Q: What does PET-OMat-S (machine-learned potential) give for monoclinic Y<sub>3</sub>GeTe<sub>2</sub>(010) (No. 12) (t<sub>film</sub> = 19.0 Å)?
A: The surface energy is 1.20 J/m2.

Q: What does r2SCAN meta-GGA give for the (110) facet of monoclinic strontium copper germanide (SrCu<sub>3</sub>Ge<sub>2</sub>) (No. 12) (t<sub>film</sub> = 3.9 Å)?
A: The surface energy is 1.08 J/m2.

Task: estimate the MACE-MPA-0 (machine-learned potential) result for monoclinic Ca<sub>2</sub>LaSbO<sub>6</sub>(001) (No. 14) (t<sub>film</sub> = 16.5 Å) (remark: doubtful: the cells may differ in a second way, such as a distortion that only some of them made, so their differences needn't come from the stated change).
Answer: surface energy 1.30 J/m2

Task: estimate the r²SCAN-L result for the (100) facet of tetragonal cobalt palladium silicide (Co<sub>2</sub>PdSi<sub>2</sub>) (No. 127) (t<sub>film</sub> = 13.2 Å) (remark: doubtful: it includes the strain energy of another functional's geometry).
Answer: surface energy 2.16 J/m2

Q: What does PET-MAD-S 1.6 (machine-learned potential) give for rhombohedral GeSi<sub>8</sub>C(11-20) (No. 160) (t<sub>film</sub> = 3.7 Å)?
A: The surface energy is 0.95 J/m2.

Q: What does PET-OMat-S (machine-learned potential) give for the (110) surface of NbV4Fe5 (P4/mmm) (5.9 Å film)?
A: The surface energy is 2.52 J/m2.

Q: What does DFT (PBEsol) give for tetragonal Pb<sub>5</sub>S<sub>4</sub>Se(100) (No. 87) (t<sub>film</sub> = 9.4 Å)?
A: The surface energy is 0.35 J/m2.

Q: What does HSE06 hybrid DFT give for orthorhombic Ba<sub>2</sub>CdAsBi(110) (No. 36) (t<sub>film</sub> = 13.7 Å)?
A: The surface energy is 0.60 J/m2.

Q: What does HSE06 hybrid DFT give for the (110) facet of monoclinic rubidium lithium zinc oxide (RbLiZnO<sub>2</sub>) (No. 12) (t<sub>film</sub> = 12.7 Å)?
A: The surface energy is 0.79 J/m2.

Task: estimate the DFT (PBEsol) result for orthorhombic Hg<sub>2</sub>SeTe(100) (No. 31) (t<sub>film</sub> = 13.4 Å).
Answer: surface energy 0.21 J/m2

Task: estimate the GAM result for tetragonal Co-Pd-Al compound Co<sub>2</sub>PdAl<sub>3</sub>(110) (No. 123) (t<sub>film</sub> = 4.0 Å) (remark: doubtful: it includes the strain energy of another functional's geometry).
Answer: surface energy 2.29 J/m2

Task: estimate the DFT (PBEsol) result for monoclinic Ba<sub>2</sub>N<sub>2</sub>F(010) (No. 15) (t<sub>film</sub> = 6.2 Å).
Answer: surface energy 0.63 J/m2

Task: estimate the PET-MAD-S 1.6 (machine-learned potential) result for the (010) surface of BeZnTe2 (Pmc21) (21.4 Å film).
Answer: surface energy 0.37 J/m2

Task: estimate the vdW-DF-cx result for the (010) facet of monoclinic niobium tungsten palladium silicide (NbWPd<sub>2</sub>Si<sub>2</sub>) (No. 11) (t<sub>film</sub> = 5.5 Å) (remark: doubtful: it includes the strain energy of another functional's geometry).
Answer: surface energy 2.67 J/m2

Task: estimate the HSE06 hybrid DFT result for hexagonal Ca-Zn-Al-Sn compound Ca<sub>3</sub>ZnAl<sub>3</sub>Sn<sub>2</sub>(10-10) (No. 189) (t<sub>film</sub> = 12.6 Å) (remark: doubtful: it includes the strain energy of another functional's geometry).
Answer: surface energy 0.79 J/m2

Task: estimate the r2SCAN meta-GGA result for tetragonal In<sub>4</sub>SbSe<sub>3</sub>(100) (No. 139) (t<sub>film</sub> = 5.9 Å).
Answer: surface energy 0.22 J/m2

Task: estimate the DFT (PBEsol) result for the (100) surface of PtPd2Ag6 (C2/m) (8.4 Å film).
Answer: surface energy 1.45 J/m2

Task: estimate the HSE06 hybrid DFT result for the (001) facet of tetragonal iridium indium oxide (IrIn<sub>2</sub>O<sub>6</sub>) (No. 136) (t<sub>film</sub> = 19.7 Å) (remark: doubtful: it includes the strain energy of another functional's geometry).
Answer: surface energy 1.52 J/m2

Task: estimate the DFT-LDA result for rock-salt sodium hydride(001) (t<sub>film</sub> = 11.9 Å).
Answer: surface energy 0.29 J/m2

Q: What does HSE06 hybrid DFT give for rhombohedral CdAlAsSe(11-20) (No. 160) (t<sub>film</sub> = 6.2 Å)?
A: The surface energy is 0.54 J/m2.

Q: What does PET-MAD-S 1.6 (machine-learned potential) give for the (100) facet of orthorhombic potassium copper niobium selenide (K<sub>2</sub>CuNbSe<sub>4</sub>) (No. 70) (t<sub>film</sub> = 5.7 Å)?
A: The surface energy is 0.90 J/m2.

Task: estimate the HISS result for the (010) facet of monoclinic cadmium mercury selenide (CdHgSe<sub>2</sub>) (No. 8) (t<sub>film</sub> = 10.8 Å) (remark: doubtful: it includes the strain energy of another functional's geometry).
Answer: surface energy 0.28 J/m2

Q: What does DFT-LDA give for the (11-20) surface of Al2BP2As (P3m1) (3.7 Å film) (remark: doubtful: it includes the strain energy of another functional's geometry)?
A: The surface energy is 0.78 J/m2.

Q: What does SevenNet-0 (machine-learned potential) give for orthorhombic Co-Ni compound CoNi<sub>5</sub>(010) (No. 65) (t<sub>film</sub> = 10.4 Å)?
A: The surface energy is 1.97 J/m2.

Task: estimate the r2SCAN meta-GGA result for tetragonal Nb-Ni compound Nb<sub>3</sub>Ni<sub>2</sub>(110) (No. 139) (t<sub>film</sub> = 6.8 Å).
Answer: surface energy 2.20 J/m2

Q: What does HSE06 hybrid DFT give for tetragonal Li<sub>4</sub>OBr<sub>2</sub>(100) (No. 139) (t<sub>film</sub> = 5.8 Å)?
A: The surface energy is 0.39 J/m2.

Q: What does r²SCAN+SOC give for the (10-10) surface of Ta2AgAl3 (P63/mmc) (9.0 Å film) (remark: doubtful: it includes the strain energy of another functional's geometry)?
A: The surface energy is 2.17 J/m2.

Task: estimate the r²SCAN+D3(BJ) result for tetragonal Sc-Ga-Sn compound Sc<sub>2</sub>GaSn<sub>3</sub>(001) (No. 141) (t<sub>film</sub> = 15.1 Å).
Answer: surface energy 1.12 J/m2

Q: What does DFT-LDA give for the (010) surface of Na2HOBr (P21/m) (7.4 Å film) (remark: doubtful: it includes the strain energy of another functional's geometry)?
A: The surface energy is 0.43 J/m2.

Task: estimate the r2SCAN meta-GGA result for hexagonal V<sub>4</sub>ZnC<sub>2</sub>S(11-20) (No. 187) (t<sub>film</sub> = 4.5 Å).
Answer: surface energy 2.25 J/m2

Task: estimate the r²SCAN+D3(BJ)+SOC result for tetragonal Y-Ag compound Y<sub>5</sub>Ag(110) (No. 123) (t<sub>film</sub> = 5.0 Å).
Answer: surface energy 1.06 J/m2

Task: estimate the SG4 result for tetragonal Ba<sub>2</sub>Sr<sub>2</sub>P<sub>2</sub>O(100) (No. 139) (t<sub>film</sub> = 4.8 Å) (remark: doubtful: it includes the strain energy of another functional's geometry).
Answer: surface energy 0.55 J/m2